Calculated properties

Crystal  Symmetry  System  Functional  Remark  Result
AgGa₂Al₅  No. 69  -  PET-MAD-S 1.6 (machine-learned potential)  -  K_0 85 GPa
SrCu₄P₂  No. 166  -  TM  -  electronic DOS in a window of about ±0.2 eV centered on the Fermi energy 0.240 states/eV per atom
MgAg2SnS4  P-42m  -  hybrid DFT (HSE06)  without LO-TO splitting  highest Γ-point phonon frequency 339 cm-1
ScInGa2N4  C2/m  -  DFT (PBEsol)  -  heat of formation -0.53 eV/atom
CsAcF₄  No. 123  uniaxially strained by +2% along [001]  DFT (PBEsol)  -  lowest optical phonon frequency at Γ (imaginary shown as negative) 59.04 cm-1; orientationally averaged electronic relative permittivity ε_r,∞ 2.386; direction-averaged n(0) 1.545; birefringence (n_e − n_o) -0.007
MoRh₂  No. 71  -  DFT (PBEsol)  -  Poisson's ratio from the Hill-averaged bulk and shear moduli 0.298; v_L (polycrystal) 6.362 km/s; polycrystalline shear wave velocity 3.411 km/s; Debye temperature from elastic wave velocities 470.3 K
CuAlSiO₄  No. 74  -  DFT (PBEsol)  -  polycrystalline shear modulus in the Voigt-Reuss-Hill approximation 62.25 GPa; Young's modulus (Voigt–Reuss–Hill average) 169.9 GPa; Poisson's ratio from the Hill-averaged bulk and shear moduli 0.365; v_L (polycrystal) 7.883 km/s; polycrystalline shear wave velocity 3.638 km/s; Debye temperature from elastic wave velocities 582.1 K
KAg₂PTe₄  No. 121  -  hybrid DFT (HSE06)  -  calculated electronic band gap 0.94 eV
MgCd₃Sn₂O₈  No. 166  -  PET-OMat-S+D3(BJ) (machine-learned potential)  -  V/N 13.5 A^3/atom
In₄As₂PSb  No. 82  (001) plane strained biaxially by +2%  PBEsol+D3  -  strain energy 4.241 meV/atom; average in-plane stress (σ_xx + σ_yy)/2 (tensile > 0) 1.315 GPa
RuIr₂CuAl₄  No. 99  -  DFT (PBEsol)  -  intrinsic resistivity at 300 K 9.0 micro-ohm cm
Ge₅C  No. 4  uniaxially strained by +3% along [010]  DFT (r2SCAN)  -  lowest optical phonon frequency at Γ (imaginary shown as negative) 63.43 cm-1
Ta2NbIn  P4/mmm  -  WC  doubtful: it includes the strain energy of another functional's geometry  heat of formation 0.05 eV/atom
CaMgPH  R-3m  +1% biaxial strain in the (11-20) plane  DFT (r2SCAN)  -  V/N 18.8 A^3/atom
NbTaAl₆  No. 12  -  DFT (r2SCAN)  -  mean Nb-site bond distance (CN = 12) 2.818 Å
magnesium sulphide  No. 160  -  PET-OMat-S+D3(BJ) (machine-learned potential)  -  relative energy vs. the P42/mnm polymorph -36.25 meV/atom